formula, symmetry, system, theory, result
4H-zinc(II) sulfide, -, "S 2p photoelectron line, reference: 2H-TaS2, in space group 194", r2SCAN, binding energy relative to the valence band maximum 161.03 eV; BE shift 0.22 eV; initial-state term of the binding energy shift ΔE_B -0.59 eV; screening contribution to ΔE_B 0.81 eV
scandium thiophosphate (ScPS4), "P-1, No. 2", P 2p3/2 photoelectron line, HSE06, binding energy relative to the valence band maximum 130.64 eV
MgZn7Se8, F-43m, Zn 2p3/2 core level, HSE06, binding energy relative to the valence band maximum 1018.12 eV
scheelite-type strontium molybdate(VI), -, "O 1s photoelectron line, reference: IrO2, in space group 136", r2SCAN, binding energy relative to the valence band maximum 527.96 eV; BE shift -2.04 eV; initial-state term of the binding energy shift ΔE_B -3.54 eV; screening contribution to ΔE_B 1.50 eV